Calculated properties

beryllium indium aluminum sulfide (BeInAlS4) in I-4, tetragonal; r2SCAN+rVV10; net magnetization 0.0 μB per atom
(NO)F·3HF in Cc, monoclinic; r2SCAN+rVV10; net magnetization 0.0 μB per atom
manganese hafnium sulfide (MnHf4S8) in F-43m, cubic; r2SCAN+rVV10; net magnetization 0.0 μB per atom
sodium zinc bismuth antimonide (NaZnBiSb) in I4/mmm, tetragonal; DFT-r2SCAN; net magnetization 0.0 μB per atom
YMg4Al7C8 in P1; r2SCANh; net magnetization 0.0 μB per atom
lithium beryllium arsenide (LiBeAs) in P4/nmm, tetragonal; DFT-r2SCAN; net magnetization 0.0 μB per atom
BaSiO3 in P-1, triclinic; DFT-r2SCAN; net magnetization 0.0 μB per atom
1T-Nb2CS2 in P-3m1, trigonal; vdW-DF-cx; net magnetization 0.0 μB per atom
cesium tin antimonide (Cs2SnSb2) in Ibam, orthorhombic; DFT-r2SCAN; net magnetization 0.0 μB per atom
beryllium indium sulfide (BeIn2S4) in Fd-3m, cubic; DFT-HSE06; net magnetization 0.0 μB per atom
tantalum oxide (Ta2O5) in C2/c, monoclinic; DFT-HSE06; net magnetization 0.0 μB per atom
CaAgBiTe3 in P3m1; DFT-r2SCAN; net magnetization 0.0 μB per atom
Be3I4Br2 in I-42d; HSE06+D3; net magnetization 0.0 μB per atom
strontium arsenide (Sr3As4) in Fdd2, orthorhombic; r2SCAN+rVV10; net magnetization 0.0 μB per atom
GaCsSi7Te12 in P1, triclinic; DFT-HSE06; net magnetization 0.0 μB per atom
Ta-Ru compound TaRu in P4/mmm, tetragonal; DFT-r2SCAN; net magnetization 0.0 μB per atom
PmPd2Tl in Fm-3m; DFT-r2SCAN (remark: 4f moments left out); net magnetization 0.0 μB per atom
Li-Mg-Cu-Sn compound LiMgCuSn in F-43m, cubic; DFT-HSE06; net magnetization 0.0 μB per atom
NbMgNa2S2F3 in P-6m2, hexagonal; DFT-r2SCAN; net magnetization 0.0 μB per atom
manganese aluminum silicide (Mn6Al5Si6) in I4/mmm, tetragonal; r2SCAN+rVV10; net magnetization 0.1 μB per atom
Mg-Pt-Sn compound MgPtSn in P6_3mc, hexagonal; DFT-r2SCAN; net magnetization 0.0 μB per atom
cobalt iridium sulfide (CoIr2S4) in Fd-3m, cubic; r2SCAN+rVV10; net magnetization 0.0 μB per atom
CaO2 in Pa-3; r2SCAN+rVV10; net magnetization 0.0 μB per atom
V-Fe-Co compound VFe6Co in I4/mmm, tetragonal; DFT-r2SCAN; net magnetization 1.9 μB per atom
vanadium sulfide (V4S7) in P-3, trigonal; DFT-r2SCAN (remark: the magnetic order is undecided); net magnetization 0.5 μB per atom
lithium aluminum vanadium nitride (LiAl2VN4) in Pmn2_1, orthorhombic; DFT-r2SCAN; net magnetization 0.0 μB per atom
SnIn2Te2Se2 in P-3m1, trigonal; r2SCAN+rVV10; net magnetization 0.0 μB per atom
CaGeO3 in Imma; DFT-r2SCAN; net magnetization 0.0 μB per atom
barium hafnium titanium oxide (Ba8HfTi7O24) in I4mm, tetragonal; DFT-HSE06; net magnetization 0.0 μB per atom
bismuth vanadium oxide (BiVO4) in P2_1/c, monoclinic; DFT-r2SCAN; net magnetization 0.0 μB per atom
KCuHfTeSe2 in Cmcm; r2SCAN+rVV10; net magnetization 0.0 μB per atom
zinc indium aluminum sulfide (ZnInAlS4) in Imma, orthorhombic; r2SCAN+rVV10; net magnetization 0.0 μB per atom